ordered Hf₀.₅Ti₀.₅O₂, film, in (100) orientation,, ca. 12 Å thick, in the ordered crystal's own setting
functional: PBEsol
conduction band minimum below the vacuum level: 3.8 eV

ordered Sn₀.₅Ge₀.₅O₂ (space group No. 65), (100)-oriented surface, film 12.9 angstroms in thickness
functional: LDA
conduction band minimum below the vacuum level: 7.5 eV

HfO2 (space group P42/nmc), (100) surface, 9.0 Å film
functional: PW91
conduction band minimum below the vacuum level: 2.0 eV
experiment: HfO2 (phase not stated): electron affinity 2.5 eV

CoNiF₄ (space group No. 65), (010)-oriented surface, film 13.3 angstroms in thickness
functional: PBE
conduction band minimum below the vacuum level: 5.9 eV